Simulation summary

substrate-free HfO$_2$ film with a thickness of 6 cation layers, cut parallel to the (111) plane of the polar Pca21 crystal, polar axis c, with 1 × (OH⁻ added on the positive face and H⁺ added on the negative face), doped with 1 Al for Hf and 1 interstitial H per 45 Å² cell, dopants in the outermost cation layer at the polarization's negative face | r2SCAN+rVV10 (remark: this method missed its lab check; includes a lasting rearrangement of the host) | segregation energy E$_{seg}$ relative to the slab centre (negative = favourable) -1.249 eV per Al